{"formula": "hydroxylated (101) face of α-cristobalite SiO₂ with 4.9 OH nm⁻² present as single silanols", "case": "band of the rock of CH3 bonded to N (mixed with the antisymmetric N-C stretch of CH3 bonded to N; the 3rd highest in wavenumber of 3 such; 6 modes per cell) at the reacting site after the step Mg-O-H* + Hf(NMe2)4 → Mg-O-Hf(NMe2)3* + HNMe2 (earlier: MgCp2 binds at O-H and loses Cp as CpH, then H2O replaces the grafted group's Cp with OH, releasing CpH), cell covering 1.6 square nanometres", "xc": "GGA-PBEsol", "remark": "not checked against measurements; the product may have lower forms", "infrared intensity (per cell, field normal to the surface) [km/mol]": 15}